Computed values

Crystal; Space group; System; Functional; Average coefficient of linear thermal expansion between 300 K and 1620 K from MD simulations using a DFT-corrected machine-learning potential [ppm/K]
BaMg(CO3)2; R-3m; temperature: 1620; PET-MAD corrected by r2SCAN, by classical dynamics; 20.3